* gas-phase dissociative electron attachment e⁻ + InMe(NMe2) → InMe⁻ + NMe2: ωB97M-V//ωB97X-D3(BJ) (remark: not checked against measurements) thermochemical onset at 0 K 0.92 eV